When amorphous La69Hf18Si13 oxide is calculated with r2SCAN+rVV10 (remark: a learned potential made the glass), the average Born dynamical charge of hafnium is 4.72 e, the average Born dynamical charge of lanthanum is 4.09 e, the average Born dynamical charge of oxygen is -2.47 e and the average Born dynamical charge of silicon is 3.15 e.
We ran r2SCAN+rVV10 on amorphous 49.3Al2O3·32.8MgO·17.9ZrO2 (remark: a learned potential made the glass) and found that its average Born dynamical charge of aluminum is 2.75 e, its average Born dynamical charge of magnesium is 2.05 e, its average Born dynamical charge of oxygen is -1.94 e and its average Born dynamical charge of zirconium is 4.49 e.
When amorphous 85.2La2O3·14.8HfO2 is calculated with r2SCAN+rVV10 (remark: a learned potential made the glass), the average Born dynamical charge of hafnium is 4.72 e, the average Born dynamical charge of lanthanum is 4.07 e and the average Born dynamical charge of oxygen is -2.68 e.
When amorphous Al46Ta38Hf16 oxide is calculated with r2SCAN+rVV10 (remark: a learned potential made the glass), the average Born dynamical charge of aluminum is 3.08 e, the average Born dynamical charge of hafnium is 4.94 e, the average Born dynamical charge of oxygen is -2.19 e and the average Born dynamical charge of tantalum is 5.51 e.
We ran r2SCAN+rVV10 on amorphous Ta51Ti49 oxide (remark: a learned potential made the glass) and found that its average Born dynamical charge of oxygen is -2.57 e, its average Born dynamical charge of tantalum is 6.43 e and its average Born dynamical charge of titanium is 5.26 e.
We ran r2SCAN+rVV10 on a-Si0.67Al0.33O0.976N0.573 (remark: a learned potential made the glass) and found that its average Born dynamical charge of aluminum is 2.75 e, its average Born dynamical charge of nitrogen is -2.19 e, its average Born dynamical charge of oxygen is -1.86 e and its average Born dynamical charge of silicon is 3.21 e.
We ran r2SCAN+rVV10 on a-Ge14As20Se66 (remark: a learned potential made the glass) and found that its average Born dynamical charge of arsenic is 1.62 e, its average Born dynamical charge of germanium is 2.40 e and its average Born dynamical charge of selenium is -1.00 e.
We ran r2SCAN+rVV10 on a-Ga10Si28Se62 (remark: a learned potential made the glass) and found that its average Born dynamical charge of gallium is 2.13 e, its average Born dynamical charge of selenium is -1.29 e and its average Born dynamical charge of silicon is 2.10 e.
When amorphous 54.8SnO2·14.3In2O3·26.2GeO2·4.8Al2O3 is calculated with r2SCAN+rVV10 (remark: a learned potential made the glass), the average Born dynamical charge of aluminum is 2.89 e, the average Born dynamical charge of germanium is 3.52 e, the average Born dynamical charge of indium is 3.37 e, the average Born dynamical charge of oxygen is -2.00 e and the average Born dynamical charge of tin is 4.04 e.
When amorphous Zn53Hf17Sn16In14 oxide is calculated with r2SCAN+rVV10 (remark: a learned potential made the glass), the average Born dynamical charge of hafnium is 4.84 e, the average Born dynamical charge of indium is 3.32 e, the average Born dynamical charge of oxygen is -2.21 e, the average Born dynamical charge of tin is 4.03 e and the average Born dynamical charge of zinc is 2.18 e.
When amorphous Si51Ca31P18 oxide is calculated with r2SCAN+rVV10 (remark: a learned potential made the glass), the average Born dynamical charge of calcium is 2.37 e, the average Born dynamical charge of oxygen is -1.66 e, the average Born dynamical charge of phosphorus is 3.31 e and the average Born dynamical charge of silicon is 3.18 e.
We ran r2SCAN+rVV10 on a-Ge44Si22Se34 (remark: a learned potential made the glass) and found that its average Born dynamical charge of germanium is 0.86 e, its average Born dynamical charge of selenium is -1.94 e and its average Born dynamical charge of silicon is 1.16 e.
We ran r2SCAN+rVV10 on a-Hf0.39Zr0.36La0.25O0.938N0.625 (remark: a learned potential made the glass) and found that its average Born dynamical charge of hafnium is 4.72 e, its average Born dynamical charge of lanthanum is 4.34 e, its average Born dynamical charge of nitrogen is -3.33 e, its average Born dynamical charge of oxygen is -2.74 e and its average Born dynamical charge of zirconium is 4.82 e.
When amorphous 87SiO2·7.3Al2O3·5.6La2O3 is calculated with r2SCAN+rVV10 (remark: a learned potential made the glass; the cells have voids), the average Born dynamical charge of aluminum is 2.71 e, the average Born dynamical charge of lanthanum is 3.74 e, the average Born dynamical charge of oxygen is -1.70 e and the average Born dynamical charge of silicon is 3.22 e.
When a-Sn5Ge19Se76 is calculated with r2SCAN+rVV10 (remark: a learned potential made the glass), the average Born dynamical charge of germanium is 2.34 e, the average Born dynamical charge of selenium is -0.77 e and the average Born dynamical charge of tin is 2.82 e.
When amorphous 51HfO2·28BaO·21TiO2 is calculated with r2SCAN+rVV10 (remark: a learned potential made the glass), the average Born dynamical charge of barium is 2.82 e, the average Born dynamical charge of hafnium is 4.73 e, the average Born dynamical charge of oxygen is -2.39 e and the average Born dynamical charge of titanium is 4.20 e.
When a-Sb57S43 is calculated with r2SCAN+rVV10 (remark: a learned potential made the glass), the average Born dynamical charge of sulfur is -2.52 e and the average Born dynamical charge of antimony is 1.89 e.
When amorphous Si53Ba31B16 oxynitride with 38% N is calculated with r2SCAN+rVV10 (remark: a learned potential made the glass), the average Born dynamical charge of boron is 1.75 e, the average Born dynamical charge of barium is 2.67 e, the average Born dynamical charge of nitrogen is -2.18 e, the average Born dynamical charge of oxygen is -1.91 e and the average Born dynamical charge of silicon is 3.04 e.
We ran r2SCAN+rVV10 on a-Si0.76B0.24O0.327N1.035 (remark: a learned potential made the glass) and found that its average Born dynamical charge of boron is 2.05 e, its average Born dynamical charge of nitrogen is -2.30 e, its average Born dynamical charge of oxygen is -1.93 e and its average Born dynamical charge of silicon is 3.30 e.
When amorphous 10TiO2·90TeO2 is calculated with r2SCAN+rVV10 (remark: a learned potential made the glass), the average Born dynamical charge of oxygen is -2.24 e, the average Born dynamical charge of tellurium is 4.38 e and the average Born dynamical charge of titanium is 5.10 e.
We ran r2SCAN+rVV10 on amorphous Ge22In17Te61 (remark: a learned potential made the glass) and found that its average Born dynamical charge of germanium is 2.17 e, its average Born dynamical charge of indium is 2.96 e and its average Born dynamical charge of tellurium is -1.61 e.
We ran r2SCAN+rVV10 on amorphous 62.5SiO2·25Al2O3·12.5TiO2 (remark: a learned potential made the glass) and found that its average Born dynamical charge of aluminum is 2.84 e, its average Born dynamical charge of oxygen is -1.76 e, its average Born dynamical charge of silicon is 3.26 e and its average Born dynamical charge of titanium is 3.87 e.
We ran r2SCAN+rVV10 on amorphous Hf61Nb34Si5 oxide (remark: a learned potential made the glass) and found that its average Born dynamical charge of hafnium is 5.12 e, its average Born dynamical charge of niobium is 5.82 e, its average Born dynamical charge of oxygen is -2.44 e and its average Born dynamical charge of silicon is 3.66 e.
When amorphous 44.9Al2O3·55.1TiO2 is calculated with r2SCAN+rVV10 (remark: a learned potential made the glass), the average Born dynamical charge of aluminum is 3.11 e, the average Born dynamical charge of oxygen is -2.16 e and the average Born dynamical charge of titanium is 4.53 e.